Calculated properties

Q: What does r2SCAN+rVV10 give for a free-standing ZrO<sub>2</sub> slab (parent phase: polar orthorhombic Pca21, orientation: (111), cation layers: 6) (polar axis c, with 1 × (OH⁻ added on the positive face and H⁺ added on the negative face), doped with 1 Si for Zr per 46 Å² cell, dopants in the middle layers) (remark: not checked against measurements)?
A: The average effective coordination number of Si is 4.0, the average bond length around silicon is 1.660 Å, the average q<sub>Bader</sub>(Si) is 3.19 e and the average change in bond vectors far from the dopants is 0.05 Å.